First-principles data

Formula	Space group	Case	Theory	Remark	Defect–dislocation interaction energy at defect charge q = 0, with attraction counted as positive [eV]
SiC	P6_3mc	C substituting for Si at an a-type threading edge dislocation (TED), polytype 4H, 1/3⟨11-20⟩(1-100) slip system, ξ = [0001], minimum-energy core among those found, linear defect density of 1 per 10.1 Å	HSE06 on r²SCAN geometries	the same calculation in r2SCAN missed its lab check in Si; the core shifts or is rebuilt, so it depends on the defects' spacing; may not be converged with the cell's size; a better reconstructed core would probably bind less	4.18